Simulation summary

Crystal  Symmetry  Case  Functional  Result
TaFeSi  Pnma, No. 62  Mo substitutional on Ta (Mo_Ta), 1 out of 8  r2SCAN  lattice constant a 6.129 Å; lattice constant b 3.716 Å; lattice constant c 6.887 Å; mean distance from the doped site to its 16 nearest neighbours 2.866 Å; change in volume per atom -0.682 %
Ba3Au2Zn2P4  P-3m1  Ag substituting for Zn, 1 in 8  r2SCAN  lattice constant a 4.320 Å; lattice constant c 16.61 Å; mean distance from the doped site to its 4 nearest neighbours 2.648 Å; change in volume per atom 0.240 %
BaRh2Ge2  I4/mmm, No. 139  As substitutional on Ge (As_Ge), 10% As-doped  r2SCAN  lattice constant a 4.162 Å; lattice constant c 12.42 Å; mean distance from the doped site to its 4 nearest neighbours 2.424 Å; change in volume per atom 0.594 %
Ni2AgAl3  P4/mmm, No. 123  -  r2SCAN  lattice constant a 2.858 Å; lattice constant c 9.706 Å; density 6.415 g/cm³; mean distance to the nearest neighbour 2.530 Å; mean distance from Ni to its 8 nearest neighbours 2.476 Å
CuGeAsTe  R3m, No. 160  -  r2SCAN  lattice constant a 4.113 Å; lattice constant c 20.11 Å
HfTiCu  P4/mmm  -  r2SCAN  lattice constant a 3.064 Å; lattice constant c 10.79 Å
ZrTi4Ir  C2/m  Ag substituting for Ti (13-fold site), 1 in 24  r2SCAN  lattice constant a 9.824 Å; lattice constant b 4.522 Å; lattice constant c 5.587 Å; mean distance from the doped site to its 13 nearest neighbours 3.005 Å; change in volume per atom -0.009 %
Rb2LiAlH6  P-3m1, No. 164  -  r2SCAN  lattice constant a 5.873 Å; lattice constant c 4.870 Å